Task: estimate the transition-state theory on r2SCAN+rVV10 result for the reaction O-H* + MoCl5 → O-MoCl4* + HCl on methylated amorphous SiO2 (a model of SiOCH), with 2.8 Si-CH3 and 1.4 OH per nm² (1.45 nm² cell, gas at 10 Pa) (remark: this method missed its lab check on sticking probabilities; one patch of a glass that a learned potential made; the slab may have a lower form).
Answer: Arrhenius activation energy of the reaction from the adsorbed state (250 °C) 0.51 eV, log10 of the prefactor of the reaction from the adsorbed state in s⁻¹ (250 °C) 12.4, log10 of the rate constant of the reaction from the adsorbed state in s⁻¹ (250 °C) 7.5, log10 of the reverse rate constant in s⁻¹ (250 °C) 7.1 and log10 of the reaction probability per collision (250 °C) -3.3